Computed values

HSE gives the (010) surface of HfZr4CN4 in Imm2 (9.1 Å film) an electron work function of 2.11 eV.

HSE predicts that La2PdAs(001) surface in Cmcm (8.7 Å thin film) has an electron work function of 2.90 eV.

HSE gives Sc4Co2Au(0001) surface in R-3m (14.2 Å thin film) an electron work function of 2.80 eV.

r2SCAN+rVV10 gives Mn6Ge2P(10-10) surface in P-62m (16.4 Å thin film) an electron work function of 4.35 eV.

AM05 gives a (111) film of YSn3 (about 11 Å thick) an electron work function of 3.61 eV.

HSE predicts that NbW4(110) surface in C2/m (4.2 Å thin film) has an electron work function of 4.47 eV.

r²SCAN gives a (10-10) thin film of Ca2MgRh3 (approximately 10 Å thick, indexed in the unit cell of the ordered structure) an electron work function of 2.95 eV.

r²SCAN predicts that CsCl-type ScCo(110) surface (13.0 Å thin film) has an electron work function of 4.07 eV.

r²SCAN predicts that Ni2AuCu(100) surface in I-4m2 (5.5 Å thin film) (remark: doubtful) has an electron work function of 4.88 eV.

r²SCAN predicts that Cu3AsTe4(010) surface in Pmn2_1 (14.3 Å thin film) has an electron work function of 5.26 eV.

GGA-PBEsol predicts that the (110) surface of NiAg8 in I4/mmm (6.0 Å film) has an electron work function of 4.48 eV.

HSE predicts that Fe4Ni5(100) surface in I4/mmm (11.3 Å thin film) has an electron work function of 4.10 eV.